Q: What does r²SCAN+rVV10 give for Li2ZnI4 [I-42m]?
A: The net magnetization is 0.00 μB/atom.

Task: estimate the r2SCAN result for Cu4InSn [F-43m, #216].
Answer: net magnetization 0.00 μB/atom

Task: estimate the r²SCAN+rVV10 result for Sr3GaGeN2 [P21/m].
Answer: net magnetization 0.00 μB/atom

Task: estimate the r2SCAN result for CsSn2I4Cl [I4/mcm, #140].
Answer: net magnetization 0.00 μB/atom

Task: estimate the r2SCAN result for BaBi2Sb [P42/mmc].
Answer: net magnetization 0.00 μB/atom

Task: estimate the r2SCAN result for Mg5Ga3 [C2/m, #12].
Answer: net magnetization 0.00 μB/atom

Task: estimate the r²SCAN+rVV10 result for rhombohedral ZnIn2S4 [R3m, #160].
Answer: net magnetization 0.00 μB/atom

Q: What does r2SCAN give for Na2(BF4)(BH4) [P3m1]?
A: The net magnetization is 0.00 μB/atom.